Computed values

compound, symmetry, system, method, electron effective mass [electron masses]
C10H6Cl2N2S2, P-1, at 1 GPa, PBEsol+D3(BJ), 0.95
CsPbIBr2, Cmc21, -, r2SCAN meta-GGA, 0.57